Sn3CuAgNi7 [Imm2]
functional: r²SCAN
computed Eg: 0.00 eV

Mn2Ni5Sb [I4/mmm]
functional: r²SCAN
a-axis lattice constant: 3.686 Å
c: 14.39 Å
density ρ: 8.919 g/cm3
avg. NN distance rNN: 2.544 Å

Ni3PdSi2 [P-6m2]
functional: r²SCAN
DOS within ~0.2 eV of EF: 0.552 states/eV per atom

Ru5MoSi4 [P4/mmm]
functional: PBEsol+SOC
DOS within ~0.2 eV of EF: 0.310 states/eV per atom

ordered Mg0.5Zn0.25Cd0.25O [C2/m]
functional: B1WC
computed Eg: 3.28 eV

PtCoFe [P6_3/mmc], at a pressure of 3 GPa
functional: PBEsol
atomic volume: 12.3 Å3/atom

NiSrSO6 [P312], (0001)-plane biaxial strain: +0.5%
functional: HSE06
atomic volume: 11.4 Å3/atom

α-O [C2/m], started as C2/m
functional: r²SCAN+D3(BJ)
d_min(O–any atom): 1.206 Å

Pb2Sr3Ba3SbGe3 [C2], (010)-plane biaxial strain: +1%
functional: HSE06
DOS within ~0.4 eV of EF: 0.434 states/eV per atom

ReNb2S6 [Cm]
functional: r²SCAN+D3(BJ)
bulk elastic modulus: 57 GPa

GaAu4Ca2Ge3 [P-4m2], uniaxial strain ∥ [001]: +1%, transverse dimensions constant
functional: TPSS
DOS within ~0.2 eV of EF: 0.408 states/eV per atom

BaCuCrAs2 [I-4m2], spins 120° spiral
functional: r²SCAN
net magnetic moment μ: 0.00 μB/atom

dilithium cyanamide [I4/mmm], (001)-plane biaxial strain: +1%, cell clamped out of plane
functional: LDA
electron effective mass m*: 0.71 mₑ

CoCuAl2 [Cmme]
functional: PET-OMat-S (machine-learned potential)
isotropic shear modulus μ (Hill approximation): 75.18 GPa
Young's modulus (Voigt–Reuss–Hill average): 191.9 GPa
isotropic Poisson ratio (VRH): 0.276
longitudinal acoustic velocity (polycrystalline average): 6.445 km s⁻¹
shear sound speed (polycrystalline): 3.585 km s⁻¹
elastic Debye temperature θD: 511.9 K

CsLuCdS3 [Cmcm]
functional: r²SCAN
density ρ: 5.055 g/cm3
avg. NN distance rNN: 2.708 Å
a-axis lattice constant: 4.074 Å
b-axis length: 15.64 Å
c: 10.65 Å
d_avg (S site to first-shell neighbours): 2.659 Å

stannite CZGeS
functional: PBEsol+D3
remark: doubtful: it includes the strain energy of another functional's geometry
energy per atom referenced to the I-4 atomic arrangement: 5.697 meV/atom

GaAuNb [P6_3/mmc]
functional: r²SCAN
bulk elastic modulus: 172 GPa

Ga5N3P2 [R3m], (0001)-plane biaxial strain: +1.5%
functional: r²SCAN
DOS within ~0.2 eV of EF: 0.041 states/eV per atom
E(ε) − E(0): 5.307 meV/atom
average in-plane stress (σxx + σyy)/2 (tensile > 0): 3.816 GPa

Ti6C3N2 [C2/m], -1% biaxial strain in the (010) plane
functional: r²SCAN
a-axis lattice constant: 5.230 Å
b-axis length: 9.165 Å
c: 5.192 Å
density ρ: 4.976 g/cm3
avg. NN distance rNN: 2.055 Å
shortest C–neighbor distance in the first coordination shell: 2.022 Å

lanthanum yttriate [P-6m2]
functional: LDA
electron effective mass m*: 0.52 mₑ

Cd3HgSeS3 [Ima2]
functional: HSE06
energy per atom referenced to the Amm2 atomic arrangement: 3.482 meV/atom

FeCo3Cd4 [P4/mmm]
functional: PBEsol
density ρ: 9.586 g/cm3
avg. NN distance rNN: 2.727 Å
a-axis lattice constant: 2.783 Å
c: 15.25 Å
average distance from the Cd site to its 8 nearest neighbors: 2.736 Å

MoV2Ge2 [P4/mbm]
functional: PBEsol
bulk elastic modulus: 195 GPa

Mn2HgC [R-3m]
functional: PET-OMat-S (machine-learned potential)
c44: 42.63 GPa
isotropic Poisson ratio (VRH): 0.281
longitudinal acoustic velocity (polycrystalline average): 4.053 km s⁻¹
shear sound speed (polycrystalline): 2.236 km s⁻¹
elastic Debye temperature θD: 317.5 K